[ωB97M-V/SMD//B3LYP-D4] second transition state in the aqueous cleavage of the Si-N bond of Si(OH)3-NHSiH3 (a cluster model of silicon nitride) by HF with HCl, 3 further explicit waters, etchant at 1 mol/L, its parts already together, associative path; at this point: Si-N breaks: bond order (Wiberg) of the Si–N linkage to the departing fragment = 0.21, q_IAO(central Si) = 1.95 e, charge of the departing N atom in the intrinsic atomic orbital basis = -0.98 e
[harmonic transition-state theory on RPBE//rev-vdW-DF2] dissociation of adsorbed CH3C(O)2CHC(CH3)O into adsorbed CH3C(O)2CHC(CH2)O and H on Rh(211): base-10 logarithm of the forward reaction rate constant in s⁻¹ at 200 °C = 8.1, base-10 logarithm of the forward reaction rate constant in s⁻¹ at 300 °C = 8.9, base-10 logarithm of the forward reaction rate constant in s⁻¹ at 400 °C = 9.4, log10 of the backward rate constant in site⁻¹ s⁻¹ at 300 °C and unit coverages = 6.1
[PBEsol] cerium-doped Hf0.5Zr0.5O2 in the polar Pca2_1 phase, Ce on 6.25% of cation sites, stress-free, one Hf15Zr15Ce2O64 SQS, monodomain, 1 = long axis, 3 = polarization direction with fluorite as the nonpolar reference (remark: not checked against measurements): C44 = 83 GPa, C55 = 83 GPa, C66 = 120 GPa
[CCSD(T)//PBE0-D3(BJ)] gas-phase reaction Si(OMe)4 + H2S → Si(OMe)3(SH) + MeOH (remark: not checked against measurements): ΔH_298K for the reaction = 60.4 kJ mol⁻¹